NbW3S5Te3 [P3m1], neutral W-on-Te antisite (site 1 of 3), 36-atom cell; DFT-HSE06; DOS within ~0.4 eV of E_F: 0.314 states/eV per atom